C dangling bond (backed by three Si, a C adatom over a second-layer C) near the interface of nitrided SiO2 on the polar faces of 4H-SiC, 0.5 Å into the amorphous SiO2 from interface 1, the Si face, (0001), of 4H-SiC against nitrided SiO2, total charge +1, reaction: C-H + H on an anion → bare C + H2
functional: r2SCAN + transition-state theory with a kT/h prefactor
remark: one path at one site in one model; the bonds that change differ from those named; an end point may not be fully relaxed; more than one step, with one saddle converged; the same calculation in HSE06 missed its lab check
log10 of the zero-point-corrected reverse rate per second (at 125 °C): 0.3
log10 of the zero-point-corrected reverse rate per second (at 400 °C): 5.7

reaction [SbF2(OH)(H2O)2](aq) ⇌ [SbF2(OH)2]⁻(aq) + H2O + H⁺(aq)
functional: r2SCAN-D4/SMD//B3LYP-D4 with no outer waters and a literature proton hydration energy
remark: the same calculation in ωB97M-V/SMD missed its lab check; the method's mean absolute error on like measurements is 4.0 log units
pKa at 25 °C: 4.0

reduced-density amorphous InGaZnO4 (ρ = 5.53 g cm⁻³), Ga atom (bonded to 4 O; 3.75 Å from the defect) at interstitial H (charge -1; as H on metal; nearest metals Zn at 1.8 Å, In at 1.9 Å, Ga at 2.6 Å, Zn at 2.7 Å and Ga at 3.4 Å)
functional: DFT-r2SCAN
remark: not checked against measurements; a learned potential made the glass; usually not the lowest form at this charge; without the cell's charged background, about 0.2 eV higher per unit of positive charge; with the core hole its sign may differ
initial-state Ga 1s binding-energy shift (relative to its element's mean in the defect-free film): -0.11 eV
initial-state Ga 1s binding-energy shift (relative to the same atom without the defect): 0.03 eV

AlH2(Me-amd) adsorbed on Al-terminated RuAl(100), Me-amd: N,N'-dimethylacetamidinate
functional: rev-vdW-DF2
remark: this method missed its lab check
adsorption energy (negative if bound): -2.48 eV
formation energy (against Al(s), CH4(g), NH3(g) and H2(g)): 1.62 eV

a-InZnO (In:Zn = 1:5), Zn atom (bonded to 4 O; 3.76 Å from the defect) at an O vacancy holding two H (charge 0; as two H on metals; the missing O was bonded to 3 In; nearest metals In at 2.0 Å, In at 2.3 Å, In at 2.8 Å, Zn at 3.5 Å and Zn at 3.6 Å)
functional: LAK on r2SCAN geometries
remark: such values missed their lab check; a learned potential made the glass
quadrupole coupling C_Q of ⁶⁷Zn: -20.3 MHz

orthorhombic Al2Ti [Cmmm, orthorhombic], Al on the Ti site (Al_Ti), with the a axis shorter than b
functional: r2SCAN + dilute-defect thermodynamics
remark: not checked against measurements
effective formation energy at low temperature (stoichiometric crystal): 1.15 eV

N(CH3)2 adsorbed on Si-terminated tetragonal MoSi2(112), 1.24 nm² cell
functional: RPBE//rev-vdW-DF2
remark: not checked against measurements; the surface itself rearranges
mean formation energy per adsorbate (5.6 per nm², against CH4(g), NH3(g) and H2(g)): 2.49 eV
mean formation energy per adsorbate (6.5 per nm², against CH4(g), NH3(g) and H2(g)): 2.89 eV

fluorinated monoclinic HfO2(-111), with 18.3 F per nm², one impact of a neutral 25 eV H atom, incident along the normal, on a line that passes 1.14 Å from F 1.0 Å above the top and 1.30 Å from Hf 0.5 Å below the top, slab at 0 K, depths below the host's highest atom, negative above it
functional: r2SCAN molecular dynamics
remark: one trajectory, not a mean
kinetic energy of the projectile (at 42.8 fs): 20.54 eV

β-Si3N4(0001) with 6.0 NH2 and 6.0 NH per nm², etch step (*N)2SiF2 + HCOOH(g) → (*N)SiF2(OCHO) + *NH (HCOOH breaking the Si-N back bond; once the site has reacted with 1 HF; the site also has a dative bond to *NH2), 1.50 nm² cell
functional: r2SCAN+rVV10
remark: not checked against measurements; other bonds change too
reaction energy (from the separated reactants to the product): -0.85 eV
reaction energy (from the separated reactants to the product, at the best site found): -1.10 eV

Mg-doped wurtzite ZnO with Mg on 50% of cation sites, confined to alternate (0001) planes, stress-free, Zn24Mg24O48 cell, single domain
functional: DFT (LDA)
remark: not checked against measurements
piezoelectric constant e33: 1.60 C/m²
piezoelectric constant e31: -0.64 C/m²
piezoelectric constant e15: -0.48 C/m²
piezoelectric constant e31,f of a clamped film: -1.61 C/m²

P in place of one Ir atom 4.4 Å below the Al/Ir-terminated IrAl(110) surface
functional: r2SCAN+rVV10 on rescaled rev-vdW-DF2 geometries
remark: the same calculation in rev-vdW-DF2 missed its lab check on pure metals
substitution energy (P taken from gaseous PH3 minus 3/2 H2, Ir returned to solid Ir): 3.55 eV

AlH(CH3)2 adsorbate on Al-terminated γ-TiAl (110)
functional: optB88-vdW//rev-vdW-DF2
remark: the same calculation in rev-vdW-DF2 missed its lab check on binding energies
harmonic free energy of adsorption at 10 Pa (200 °C): -0.14 eV
harmonic free energy of adsorption at 10 Pa (300 °C): 0.13 eV
harmonic free energy of adsorption at 10 Pa (400 °C): 0.40 eV

wurtzite Al0.75Sc0.25N with Y on 8.33% of the cation sites, (0001) film at 0% biaxial strain, one quasi-random Al32Sc12Y4N48 cell, uniform polarization reversal through the layered hexagonal structure
functional: DFT-r2SCAN
remark: not checked against measurements
switching barrier: 283.7 meV per formula unit
energy of the reversed state relative to the start, with the dopants left in place: 14.1 meV per formula unit

polar orthorhombic (Pca21) ZrO2 with Ba on 3.12% of the cation sites and compensating vacancies on 1.56% of the O sites, clamped to the polar phase's (001) plane at +2% biaxial strain, in its own lowest orientation, one quasi-random Zr31BaO63 cell
functional: DFT-r2SCAN
remark: not checked against measurements
energy relative to the polar Pca21 film: -14.7 meV per formula unit

bare CoO(100), ligand transfer O* + SF4 → O-SF3* + F*, which hands F to a top Co atom (originally bonded to 5 O), 1.42 nm² cell
functional: HSE06-D3(BJ)//r2SCAN+rVV10
remark: not checked against measurements; a surface atom is also pulled from its site
adsorption energy before reaction (negative if bound): -1.87 eV

Si40O70 model of amorphous SiOₓ with x = 1.75, one H2O molecule, at one cell's bottleneck, in a ring of 7 Si and 6 O atoms, centred 1.98 Å from the nearest atom of the undisturbed glass, closest contact H to O 1.80 Å
functional: PBE0-D3(BJ) on r2SCAN+rVV10 geometries
remark: not checked against measurements; the glass is a bond-switching model
barrier to permeation (highest point of the easiest path through the glass, relative to the free gas): 0.47 eV
barrier to diffusion (highest point of the easiest path through the glass, relative to the lowest site): 0.96 eV

reaction Rh(C2H4)(Cp)* → Rh(C2H4)* + (Cp)* on Rh(211)
functional: optB88-vdW//rev-vdW-DF2
remark: this method puts whole depositions too far uphill
reaction energy (each species adsorbed separately): -0.61 eV

dissociation of RuH2Cl into RuHCl and H in the gas phase
functional: r2SCAN-D4//ωB97X-D3(BJ)
remark: not checked against measurements; a species has a lower, rearranged form; a ground state's spin is unsure
bond dissociation energy at 0 K: 2.58 eV

polar ZrO2 (Pca2_1, No. 29) with 12.5% overall cation-site Y occupancy built up by successively filling adjacent cation layers parallel to the bc plane and 3.12% of the O positions left empty to compensate, stress-free, Zr28Y4O62 cell, uniform polarization reversal with oxygen crossing the cation planes, through Pbcm
functional: DFT (LDA)
remark: not checked against measurements; the polar phase is strongly distorted; includes an atom's hop to another site
switching barrier: 150.7 meV per formula unit
energy of the reversed state relative to the start, with the dopants left in place: 15.0 meV per formula unit
spontaneous polarization (half the charge switched along c): 70.4 μC/cm²

W self-diffusion along the Σ13 (431)[-111] symmetric tilt grain boundary in bcc W
functional: DFT-PBEsol
remark: the same calculation in r2SCAN missed its lab check
activation energy including any defect formation (along [-111]): 3.18 eV
activation energy including any defect formation (along [2-57]): 3.18 eV
activation energy in the easiest direction minus the bulk's: -1.96 eV

amorphous In-Ga-Zn oxide (In:Ga:Zn = 4:2:3), Zn atom (bonded to 4 O at 1.95 to 2.01 Å), defect-free, quenched sample 1
functional: DFT-r2SCAN
remark: such values missed their lab check; a learned potential made the glass
quadrupole coupling C_Q of ⁶⁷Zn: 9.6 MHz
field-gradient asymmetry η: 0.77

dissociative electron capture by gaseous CF3COF to give CF3CO + F⁻, parent molecule: trifluoroacetyl fluoride
functional: r2SCAN-D4//ωB97X-D3(BJ)
remark: not checked against measurements
thermochemical threshold energy at 0 K: 1.77 eV

wurtzite AlN with Ga on 8.33% of the cation sites, stress-free, one quasi-random Al44Ga4N48 cell
functional: DFT-r2SCAN
remark: the same calculation in r2SCAN+rVV10 missed its lab check
optical permittivity perpendicular to c: 4.26
optical permittivity along c: 4.45

gas-phase reaction Al(CH3CH(CH2)CH3)2Cl → AlH(CH3CH(CH2)CH3)Cl + CH3C(CH2)CH3
functional: transition-state theory on CCSD(T)//PBE0-D3(BJ) with Lindemann falloff
remark: the same calculation in ωB97M-V missed its lab check on main-group rates
log10 of the rate constant in s⁻¹ (300 °C, in 100 Pa of N2): 1.9